Computed values

Within r²SCAN+SOC, cubic CoSn in Pm-3m, No. 221 (constrained to the CoAl lattice) is found to have a density of states within about 0.2 eV of the Fermi level of 0.778 states/eV per atom and a largest orbital moment on one atom, in size of 0.016 μB.
Within DFT (PBEsol), rhombohedral V3Mo2 in R-3m, No. 166 (under uniaxial strain of -1.5% in the [11-20] direction) is found to have a density of states within about 0.2 eV of the Fermi level of 0.820 states/eV per atom, an energy relative to the unstrained cell of 1.691 meV/atom and a uniaxial stress, positive in tension of -2.889 GPa.